Simulation summary

With r²SCAN, we obtain for the v_N–Sc_Al pair in AlN (q = +3) (remark: such values missed their lab check) an initial-state shift in N 1s core-electron binding energy (ΔCEBE) from its perfect-crystal value, for a single atom 5.1 Å from the defect center of 2.00 eV.